Simulation summary

reaction Mo(N(CH3)2)2(NH2)* + H* → Mo(N(CH3)2)(NH2)* + HN(CH3)2* on Mo/N-terminated β-Mo2N(001) by r²SCAN+rVV10//rev-vdW-DF2 (remark: the same calculation in rev-vdW-DF2 missed its lab check; the saddle is only one stage's, and another may be higher; DFT didn't follow the whole path) -> E_a relative to separately adsorbed reactants 1.66 eV
c-[C(CHC)CHCCHCHCH]* + O* → c-[C(CHC)CCCHCHCH]* + OH* on Ru(10-11) by r²SCAN+rVV10//rev-vdW-DF2 (remark: the same calculation in rev-vdW-DF2 missed its lab check; the barrier may be too low, as DFT didn't follow the whole path) -> E_a relative to separately adsorbed reactants 1.76 eV
formation of Al(N(CH3)2)2Cl* and Cu* from Al(N(CH3)2)2* and CuCl* on the Al-terminated (001) facet of θ-phase CuAl2 by r²SCAN+rVV10//rev-vdW-DF2 (remark: the same calculation in rev-vdW-DF2 missed its lab check; the barrier may be too low, as DFT didn't follow the whole path) -> E_a relative to separately adsorbed reactants 0.63 eV
reaction N(CH3)2* + NH3* → HN(CH3)2* + NH2* on N-terminated ε-TaN(10-11) by rev-vdW-DF2 (remark: this method missed its lab check) -> E_a relative to separately adsorbed reactants 1.10 eV
reaction MoO(OH)* + H* → MoO* + H2O* on Mo/Si-terminated tetragonal MoSi2(110) by rev-vdW-DF2 (remark: this method missed its lab check; the saddle is only one stage's, and another may be higher; DFT didn't follow the whole path) -> E_a relative to separately adsorbed reactants 1.91 eV
the reaction CH3CCH* + O* → CH2CCH* + OH* on W(110) by optB88-vdW//rev-vdW-DF2 (remark: the same calculation in rev-vdW-DF2 missed its lab check) -> E_a relative to separately adsorbed reactants 1.78 eV
conversion of adsorbed MoBr4 and adsorbed SiI3 into adsorbed MoBr3 and adsorbed SiBrI3 on Si-terminated Mo3Si(110) by rev-vdW-DF2 (remark: this method missed its lab check) -> E_a relative to separately adsorbed reactants 1.05 eV
conversion of adsorbed Ta(CH3)3Cl2 and adsorbed AlH(CH3)2 into adsorbed Ta(CH3)3Cl and adsorbed AlH(CH3)2Cl on Al-terminated Al3Ta(110) by RPBE//rev-vdW-DF2 (remark: an adsorbed state has a lower form, perhaps behind a barrier; DFT didn't follow the whole path) -> E_a relative to separately adsorbed reactants 1.04 eV